1. amorphous InGaZnO4 with 6.9 OH per nm², band of the Si-H stretch of SiH3 bonded to O (the 3rd highest in wavenumber of 3 such; one mode per cell) at the reacting site before the step O-H* + O-SiH3* → (O)2SiH2* + H2 (earlier: SiH3(NiPr2) binds at O-H and loses NiPr2 as HNiPr2), 1.2 nm² cell: PBEsol (remark: such values missed their lab check in r2SCAN+rVV10; one small patch, and a learned potential made the glass) ν̃_harm 2039 cm-1
2. InAlP2 (P-4m2) with Si on 6.25% of the In sites (6.8×10²⁰ cm⁻³), ordered alloy, periodic array of neutral dopants, at the undoped r2SCAN lattice, no spin-orbit coupling: LAK on r²SCAN geometries (remark: the same calculation in HSE06 missed its lab check; the sampled k-points may miss some valleys) Fermi level position with respect to the valence band edge (E_F − E_v) 2.491 eV, electron conductivity effective mass 0.486 m₀, ħω_p 1.39 eV
3. amorphous InZnO_x (In/Zn = 1/3), O atom (bonded to 4 Zn; 3.66 Å from the defect) at an O vacancy holding two H (charge +2; as one H on metal and a hydroxyl; the missing O was bonded to 1 In and 3 Zn; nearest metals In at 1.9 Å, Zn at 2.2 Å, Zn at 2.2 Å, Zn at 2.3 Å and In at 3.3 Å): LAK on r²SCAN geometries (remark: such values missed their lab check; a learned potential made the glass) nuclear quadrupole coupling constant C_Q of ¹⁷O 1.44 MHz
4. t-HfO₂ (space group P42/nmc) with 3.12% Sr on cation sites, 1.56% compensating V_O and 1.56% uncompensated V_O, each per O site, zero pressure, one Hf₃₁SrO₆₂ SQS: PBEsol (remark: not checked against measurements; the tetragonal cell is distorted, and is tetragonal only on average) shortest cell edge in the pseudocubic setting 5.079 Å, second-longest pseudocubic lattice parameter 5.079 Å, longest pseudocubic lattice constant 5.139 Å
5. hydroxylated monoclinic HfO2(-111), with 2.3 terminal OH and 2.3 bridging OH per nm², after adding 6.1 HF per nm², one impact of a neutral 25 eV Ar atom, incident along the normal, aimed at a point 0.1 Å from the highest Hf atom, on a line that passes 1.56 Å from H 0.9 Å above the top and 1.62 Å from H 0.8 Å above the top, slab at 0 K: r²SCAN+rVV10 on r²SCAN geometries (remark: not checked against measurements; a longer run might end differently; one trajectory, not a mean) permanent energy change of the relaxed substrate and any sputtered or scattered species at rest, referenced to the unbombarded substrate and free projectile 4.30 eV
6. polar o-phase (Pca21) ZrO₂ (101) film with 12 layers of metal ions and vacuum on both sides, polar axis ∥ c, H₂O adsorbed on both sides (3 per side per 37 Å² cell), the positive side losing 1 H⁺ per cell to the negative side: PBEsol on r²SCAN+rVV10 geometries (remark: not checked against measurements; rough, as the bare film leaves this phase) ΔE per cell for H₂O uptake by the bare film (ΔE < 0 is favorable) -8.057 eV
7. polar orthorhombic (Pca21) ZrO2 with Ge on 6.25% of the cation sites and Ti on 6.25% of the cation sites, stress-free, one quasi-random Zr28Ge2Ti2O64 cell: r²SCAN+rVV10 (remark: the polar phase is strongly distorted) ECN(Ge) 5.0, d_mean(Ge), bond length 1.876 Å, ECN(Zr) 6.3, d_mean(Zr), bond length 2.127 Å, ECN(Ti) 5.2, d_mean(Ti), bond length 1.951 Å
8. MoP (space group P-6m2), Ir on Mo's site, rich limits set by the pure elements or spontaneous vacancies, ignoring other compounds: optB86b-vdW on r²SCAN geometries (remark: not checked against measurements) Ir impurity formation energy in the Mo-rich limit, referenced to bulk Ir 1.75 eV, Ir impurity formation energy in the P-rich limit, referenced to bulk Ir 0.37 eV
9. bare Ni(111) surface, ordered monolayer of the thiol C10H5F17S (R-SH → RS* + ½ H2, R = 1H,1H,2H,2H-perfluorodecyl), molecules packed at 2.75 per nm², 1 to a cell: optB88-vdW on rev-vdW-DF2 geometries (remark: not checked against measurements; noisy by about 0.05 eV) surface work function prior to functionalisation 5.38 eV
10. rutile TiO2 with 2 Ga for Ti and 1 Mo for Ti in 16 formula units, lowest arrangement found, stress-free, space group Fmm2, the ideal rutile cell's axes a ≤ b: LDA (remark: not checked against measurements) lattice parameter a 4.559 Å, cell length b 4.559 Å, unit cell parameter c 2.920 Å, cell volume per formula unit 30.35 Å3, maximum deviation from 90° of the angles between lattice vectors 0.4 deg
11. N_O near the interface of the SiO₂-capped polar faces of GaN, interface 1, GaN (0001) (Ga face)/amorphous SiO₂, d = 0.7 Å into the SiO₂, site bonded to 2 Ga + 1 Si atoms: HSE06 (remark: one site in one model; shallow levels aren't counted) lowest-energy charge state with the Fermi level at the GaN valence band edge 1 e, q(E_F = E_CBM), GaN -1 e
12. a single Zn adatom on Si(100)-(2×1), with one H on each dimer atom: transition-state theory on r²SCAN+rVV10 (remark: this method missed its lab check on barriers) hopping rate per path in the easiest direction at 25 °C 5.7e+09 s⁻¹, hopping rate per path in the easiest direction at 100 °C 2.5e+10 s⁻¹, hopping rate per path in the easiest direction at 250 °C 1.4e+11 s⁻¹, hopping rate per path in the easiest direction at 400 °C 3.6e+11 s⁻¹
13. an adatom of N on free-standing monolayer MoSi2N4: HSE06 (remark: not checked against measurements) neutral defect formation energy referenced to N₂ gas 4.92 eV
14. amorphous InGaO_x (In/Ga = 1/1), O atom (bonded to 3 Ga; 3.15 Å from the defect) at an O vacancy with one H 2.1 Å away (charge -1; as H on metal; the missing O was bonded to 2 In and 1 Ga; the metals nearest to the vacant site are Ga at 1.6 Å, In at 2.0 Å, In at 2.2 Å, In at 3.7 Å and Ga at 3.7 Å): r2SCAN (remark: such values missed their lab check; a learned potential made the glass; it may ionize in a larger cell; metals trap two of the electrons, and in HSE06 such forms are almost never as stable as charge +1) nuclear quadrupole coupling constant C_Q of ¹⁷O 5.76 MHz, quadrupole asymmetry parameter η 0.10
15. Al(CH₃)₂Cl(ads) → Al(CH₃)Cl(ads) + CH₃(ads) on Al₃Sc(111) (Al/Sc termination, Al precoverage 16.4 nm⁻²), A = 1.16 nm²: rev-vdW-DF2 (remark: this method missed its lab check on clean surfaces' barriers; the saddle has no imaginary mode on a rigid slab; the surface itself rearranges) E_TS − E(gas-phase reactant) -1.22 eV
16. Sc dopant at the coincident-lattice interphase boundary between Cu(111) and body-centred cubic Ta(110), Γ = 1/0.78 atoms/nm², 14:10 interface supercell, twisted by 10.2°, Ta lattice strained 3.1% and -2.7%: RPBE (remark: not checked against measurements; an idealized interface, with no sites tried inside the Ta) lowest segregation energy, referenced to a substitutional site in bulk Cu (negative values favour segregation) -0.34 eV
17. hydroxylated α-Al2O3(0001), with 15.3 bridging OH per nm², reaction O-H* + GeH4 → O-GeH3* + H2 (first ligand exchange), 1.37 nm² cell: rev-vdW-DF2//r²SCAN+rVV10 (remark: r2SCAN+rVV10 missed its lab check on barriers) E_a (from the adsorbed state) 2.00 eV, ΔE_TS (vs. separated reactants) 1.75 eV, transition-state energy relative to the adsorbed products 1.77 eV, overall E_a (max. rise from any state to a later state, incl. desorption) 2.00 eV
18. aqueous-phase attack of the HF₂⁻ ion that cleaves the Si–N bond of Si(NHSiH₃)F₂-NHSiH₃ (a cluster representing silicon nitride), associative attack at 1 molar etchant, with 3 more water molecules included explicitly: r²SCAN-D4/SMD//B3LYP-D4 (remark: this method missed its lab check) Gibbs free energy of the third intermediate (adduct) relative to the separated reactants at 25 °C -5.5 kJ/mol
19. oxygen vacancy (V_O) in amorphous indium tantalum oxide with In:Ta = 5:1, site-averaged value: DD-PBE0 + transition-state theory with r²SCAN prefactors (remark: a learned potential made the glass; not checked against measurements; leaves out hops that are too fast for the theory, which lowers the mean) base-10 logarithm of the transition-state-theory rate (per second) for the lowest-barrier vacancy hop, q = +2, 100 °C 3.7, base-10 logarithm of the transition-state-theory rate (per second) for the lowest-barrier vacancy hop, q = +2, 250 °C 6.4, base-10 logarithm of the transition-state-theory rate (per second) for the lowest-barrier vacancy hop, q = +2, 400 °C 7.3
20. surface reaction C₆H₆* → CHCHCHCHCHCH* over Ir(100): optB88-vdW//rev-vdW-DF2 (remark: the same calculation in rev-vdW-DF2 missed its lab check) reaction barrier measured from the adsorbed reactant 1.58 eV, E_TS − E(gas-phase reactant) -1.33 eV
21. amorphous phase of In-Ga-Zn-O with 10:1:1 cation stoichiometry, Ga atom (bonded to 4 O; to 5 O without the defect; 3.02 Å from the defect) at interstitial H (charge -1; as H on metal; nearest metals In at 1.7 Å, Zn at 2.2 Å, Ga at 3.0 Å, In at 3.1 Å and In at 3.5 Å): LAK on r²SCAN geometries (remark: such values missed their lab check; a learned potential made the glass; usually not the lowest form at this charge; includes a lasting rearrangement of the glass) ⁷¹Ga quadrupole coupling C_Q (eQV_zz/h) 18.4 MHz
22. adsorbate-free rutile-type GeO₂(110), ordered monolayer of the alcohol C8H18O (R-OH → RO* + H*, R = octyl, H* on a surface anion), molecules packed at 2.8 per nm², 1 to a cell: rev-vdW-DF2 (remark: sensitive to the slab's thickness) total number of gauche linkages in the tails 0 per cell, mean number of surface anchoring bonds 1 per molecule, molecule–substrate bond length d(O–Ge) 1.86 Å
23. LaCl3(10-10), reaction La(dmae)2* + Cl* + Hdmae(g) → La(dmae)3* + HCl(g) (dmae = 2-dimethylaminoethoxide) at a top La atom (originally bonded to 8 Cl), 1.96 nm² cell: ωB97M-V//r²SCAN+rVV10 (remark: not checked against measurements) reaction energy of ligand uptake 0.38 eV
24. gallium antimonide (space group F4̄3m), under equibiaxial tensile strain in the (111) plane, relaxed along the normal: r2SCAN dilatation (V − V_0)/V_0 at ε_biaxial = 12% 19.7 %, dilatation (V − V_0)/V_0 at ε_biaxial = 14% 23.3 %, dilatation (V − V_0)/V_0 at ε_biaxial = 16% 26.9 %, dilatation (V − V_0)/V_0 at ε_biaxial = 18% 30.4 %, dilatation (V − V_0)/V_0 at ε_biaxial = 20% 33.7 %, dilatation (V − V_0)/V_0 at ε_biaxial = 22% 37.1 %
25. amorphous phase of In-Ga-Zn-O with 1:4:1 cation stoichiometry, In atom (bonded to 6 O at 2.04 to 2.61 Å), non-defective cell, melt-quench realization 6: r2SCAN (remark: such values missed their lab check, which had only other elements; a learned potential made the glass) ¹¹⁵In NMR quadrupolar coupling parameter C_Q 239 MHz, quadrupole asymmetry parameter η 0.80
26. amorphous In-Ga oxide (In:Ga = 2:1), In atom (with a share of the trapped electrons; neighbours O at 2.16, 2.21, 2.39 and 2.52 Å; nearest metal In at 3.09 Å; 2.83 Å from the defect) at interstitial H (charge -1; as a hydroxyl; nearest metals In at 2.5 Å, Ga at 2.7 Å, In at 2.8 Å, In at 2.8 Å and Ga at 2.9 Å): r2SCAN (remark: not checked against measurements; a learned potential made the glass; it may ionize in a larger cell; metals trap two of the electrons, and in HSE06 such forms are almost never as stable as charge +1; includes a lasting rearrangement of the glass; without the cell's charged background, about 0.2 eV higher per unit of positive charge; with the core hole its sign may differ) initial-state In 1s binding energy relative to the average for indium in the defect-free film 0.17 eV, ΔE_B(In 1s, initial state) with respect to the same site in the defect-free cell 0.19 eV
27. amorphous InZnO_x (In/Zn = 5/1), O atom (bonded to 3 In; 3.18 Å from the defect) at interstitial H (charge -1; as a hydroxyl; nearest metals In at 2.6 Å, In at 2.7 Å, In at 2.7 Å, In at 3.0 Å and In at 3.1 Å): r2SCAN (remark: not checked against measurements; a learned potential made the glass; it may ionize in a larger cell; metals trap two of the electrons, and in HSE06 such forms are almost never as stable as charge +1; includes a lasting rearrangement of the glass; without the cell's charged background, about 0.2 eV higher per unit of positive charge; with the core hole its sign may differ) initial-state O 1s binding energy relative to the average for oxygen in the defect-free film 0.20 eV, ΔE_B(O 1s, initial state) with respect to the same site in the defect-free cell 0.12 eV
28. outward Cl diffusion at Al-terminated θ-CuAl₂(001), Cl areal density 1.4 nm⁻², from the energetically preferred site 2.15–5 Å below the surface to that in the top 2.15 Å: r²SCAN+rVV10 on rescaled rev-vdW-DF2 geometries (remark: not checked against measurements; metastable, as a structure with a displaced host atom lies lower) overall ΔE‡ (no ZPE correction) 0.67 eV
29. β-Si₃N₄(0001) with no adsorbed species, band of the antisymmetric deformation of CH3 bonded to two Si (mixed with the antisymmetric deformation of CH3 bonded to N; the higher in wavenumber of 2 such; one mode per cell) at the reacting site after the step SiMe3(NMe2) → SiMe3* + NMe2*, simulation cell of 1.5 nm²: r²SCAN+rVV10 (remark: not checked against measurements; the product may have lower forms) infrared intensity per cell for polarization perpendicular to the surface 0.0 km/mol
30. Cl/Pd(111) with 1.3 Cl atoms nm⁻² adsorbed on the originally clean surface, cell area 0.79 nm²: r²SCAN+rVV10 (remark: its electronic state is in doubt; r2SCAN+rVV10's magnetism here may be an artefact) avg. Bader charge of Cl(ads) (fcc hollow, bound to 3 Pd) -0.41 e, mean bonded Cl–Pd interatomic distance for added chlorine occupying an fcc hollow and attached to 3 Pd 2.443 Å
31. α-cristobalite SiO₂(101) surface with 2.4 OSi(CH3)3 and 2.4 OH groups per nm², F atom (in a molecule with no bond to the surface; bonded to Cl; accepting an H bond from O; one of 2 alike) of intact adsorbed ClF3, 0.61 nm⁻² coverage: HSE06 ΔSCF on r²SCAN+rVV10 geometries (remark: its lab check passed, but had no case like this; one of several forms of this termination; at best metastable, as a reacted form is lower) F 1s BE (vs. E_vac of the adsorbate-free surface, one-point calibration to experiment) 690.12 eV
32. ring adsorbate cyclo[CH(SiI₂)CHCHCHCH] on ScSi(010) (Sc/Si-terminated, c < a < b): rev-vdW-DF2 (remark: some starts fell apart, so it may be short-lived) q_Bader(ads) -1.42 e, ΔΦ upon adsorption (1 adsorbate per 1.16 nm²) 0.79 eV, highest harmonic wavenumber of the adsorbate 3134 cm-1